First-principles data

We ran r2SCAN on CaAuGaO4 in Pna2_1 and found that its ρ_calc is 6.94 g/cm3, its signed distance to the hull of all other phases (positive above) is 57 meV atom⁻¹ and its cohesive energy (E_coh) is 4.61 eV/atom.

When InTaF3 in P1 is calculated with r2SCAN, the ρ_calc is 6.65 g/cm3, the signed distance to the hull of all other phases (positive above) is 39 meV atom⁻¹, the cohesive energy (E_coh) is 5.07 eV/atom and the density of states at the Fermi level is 0.12 per eV per atom.

We ran r2SCAN on Sc3AlO in Pm-3m and found that its ρ_calc is 3.54 g/cm3, its signed distance to the hull of all other phases (positive above) is -39 meV atom⁻¹, its cohesive energy (E_coh) is 5.27 eV/atom and its density of states at the Fermi level is 0.64 per eV per atom.

When Al2O3 in P4/m is calculated with r2SCAN, the ρ_calc is 3.06 g/cm3, the signed distance to the hull of all other phases (positive above) is 138 meV atom⁻¹ and the cohesive energy (E_coh) is 6.31 eV/atom. When Al2O3 (phase not stated) is measured, the cohesive energy is 3076 kJ/mol (298 K, enthalpy of atomisation at 298.15 K). When Al2O3 (α (corundum), R-3c) is measured, the density is 3.97 g/cm³ (298 K).

We ran r2SCAN on Mn4AlSnGe in P4/nmm and found that its ρ_calc is 6.52 g/cm3, its signed distance to the hull of all other phases (positive above) is 76 meV atom⁻¹ and its density of states at the Fermi level is 0.40 per eV per atom.

When C6Bi11 in P-3m1 (no spin) is calculated with r2SCAN+rVV10, the ρ_calc is 8.82 g/cm3, the cohesive energy (E_coh) is 4.29 eV/atom and the density of states at the Fermi level is 0.382 per eV per atom.

When Hf2CuSi3 in Amm2 is calculated with r2SCAN, the ρ_calc is 8.90 g/cm3, the signed distance to the hull of all other phases (positive above) is 10 meV atom⁻¹, the cohesive energy (E_coh) is 5.70 eV/atom and the density of states at the Fermi level is 0.33 per eV per atom.

We ran r2SCAN on Ba5NiO2 in I4/mmm and found that its ρ_calc is 3.75 g/cm3, its signed distance to the hull of all other phases (positive above) is 126 meV atom⁻¹, its cohesive energy (E_coh) is 3.84 eV/atom and its density of states at the Fermi level is 0.45 per eV per atom.

When La3CuS5 in P6_3/mcm is calculated with rev-vdW-DF2, the ρ_calc is 5.34 g/cm3 and the signed distance to the hull of all other phases (positive above) is 45 meV atom⁻¹.

When HfFeSi3 in Cmmm is calculated with r2SCAN, the ρ_calc is 7.14 g/cm3, the signed distance to the hull of all other phases (positive above) is 140 meV atom⁻¹, the cohesive energy (E_coh) is 5.38 eV/atom and the density of states at the Fermi level is 0.47 per eV per atom.

We ran r2SCAN+rVV10 on TiMn3RuP4 in P21/m and found that its ρ_calc is 5.56 g/cm3, its cohesive energy (E_coh) is 4.72 eV/atom and its density of states at the Fermi level is 0.423 per eV per atom.

We ran r2SCAN+rVV10 on Al2ZrS5 in R3m and found that its ρ_calc is 3.03 g/cm3, its signed distance to the hull of all other phases (positive above) is 26 meV atom⁻¹ and its cohesive energy (E_coh) is 5.04 eV/atom.

When Ag2CrV3S8 in R3m is calculated with r2SCAN+rVV10, the ρ_calc is 4.37 g/cm3, the cohesive energy (E_coh) is 4.41 eV/atom and the density of states at the Fermi level is 0.517 per eV per atom.

When LaAlGe3 in R3m is calculated with r2SCAN, the ρ_calc is 5.28 g/cm3, the cohesive energy (E_coh) is 4.29 eV/atom and the density of states at the Fermi level is 0.064 per eV per atom.

We ran r2SCAN on Cs2Co3FeTe4 in P1 and found that its ρ_calc is 5.85 g/cm3, its signed distance to the hull of all other phases (positive above) is 107 meV atom⁻¹ and its cohesive energy (E_coh) is 3.35 eV/atom.

When SmMn2Ge2 in I4/mmm is calculated with r2SCAN, the ρ_calc is 7.25 g/cm3, the signed distance to the hull of all other phases (positive above) is -108 meV atom⁻¹ and the density of states at the Fermi level is 0.47 per eV per atom.